First-principles data

| formula | system | method | remark | result |
|---|---|---|---|---|
| an isolated pair of neutral C and Tl atoms | lowest electronic state found, head-on collision, by centre-of-mass energy | scalar-relativistic Hartree-Fock | not checked against measurements | classical turning point at 300 eV 0.673 Å; classical turning point at 1000 eV 0.4614 Å; classical turning point at 3000 eV 0.3053 Å |
| pair of neutral Al and Rh atoms in vacuum | lowest state found, head-on (180° c.m. scattering), c.m. energies | scalar-relativistic r²SCAN | not checked against measurements | classical turning point at 1 eV 1.639 Å; classical turning point at 3 eV 1.567 Å; classical turning point at 10 eV 1.419 Å; classical turning point at 30 eV 1.227 Å; classical turning point at 100 eV 0.988 Å; classical turning point at 300 eV 0.751 Å |
| pair of neutral Na and Ge atoms in vacuum | lowest state found, head-on (180° c.m. scattering), c.m. energies | scalar-relativistic Hartree-Fock | not checked against measurements | classical turning point at 1000 eV 0.444 Å; classical turning point at 3000 eV 0.2923 Å |
| pair of neutral P and W atoms in vacuum | lowest state found, head-on (180° c.m. scattering), c.m. energies | scalar-relativistic LDA | not checked against measurements | classical turning point at 1000 eV 0.570 Å; classical turning point at 3000 eV 0.4017 Å |
| pair of neutral Ba and Au atoms in vacuum | lowest state found, head-on (180° c.m. scattering), c.m. energies | scalar-relativistic Hartree-Fock | not checked against measurements | classical turning point at 1000 eV 0.783 Å; classical turning point at 3000 eV 0.576 Å |
| pair of neutral O and Hg atoms in vacuum | lowest state found, head-on (180° c.m. scattering), c.m. energies | scalar-relativistic Hartree-Fock | not checked against measurements | classical turning point at 1000 eV 0.4985 Å; classical turning point at 3000 eV 0.3361 Å |
| pair of neutral F and Sn atoms in vacuum | lowest state found, head-on (180° c.m. scattering), c.m. energies | scalar-relativistic MP2 | not checked against measurements | classical turning point at 1 eV 1.466 Å; classical turning point at 3 eV 1.421 Å; classical turning point at 10 eV 1.317 Å; classical turning point at 30 eV 1.161 Å; classical turning point at 100 eV 0.935 Å; classical turning point at 300 eV 0.699 Å |
| an isolated pair of neutral Os and Bi atoms | lowest electronic state found, head-on collision, by centre-of-mass energy | scalar-relativistic ωB97M-V | not checked against measurements | classical turning point at 300 eV 1.051 Å; classical turning point at 1000 eV 0.797 Å; classical turning point at 3000 eV 0.599 Å |